| compound | space group | system | functional | remark | result | measured |
|---|---|---|---|---|---|---|
| RhLa2Se | #123 | - | HSE06 | - | incompressibility 71 GPa | - |
| Ga3La2Ca | #123 | [001] axis strained uniaxially by -2.4% | r²SCAN | without LO-TO splitting | top zone-centre optical mode 186 1/cm | - |
| Al2Sr3O6 | #139 | - | r2SCAN+rVV10 | - | computed smallest direct gap 2.707 eV | Al2Sr3O6 (Pa-3): band gap 6.3 eV |
| Au2Pd3La | #191 | - | MS-B86bl | - | ΔHf -0.7 eV per atom | - |